Computed values

At the r2SCAN meta-GGA level, trigonal WHfCN (#156) shows a density of states within about 0.2 eV of the Fermi level of 0.304 states/eV per atom.

At the DFT-LDA level, monoclinic PtTaGe (#11) shows a density of states within about 0.2 eV of the Fermi level of 0.378 states/eV per atom.

At the GGA-PBEsol level, LiO3 (Imm2) shows a density of states within about 0.2 eV of the Fermi level of 0.189 states/eV per atom and a mean Fermi velocity of 3.527 10⁵ m/s.

At the r2SCAN+SOC level, rhombohedral CuCo3TiTa (#160) ([0001] axis strained uniaxially by +2.4%) shows a density of states within about 0.2 eV of the Fermi level of 1.252 states/eV per atom, an energy relative to the unstrained cell of 6.981 meV/atom and a uniaxial stress, positive in tension of 7.112 GPa.